CuAl (P6/mmm, No. 191) by SOGGA → lowest ω_opt(Γ) (< 0 if imaginary) 52.32 cm^-1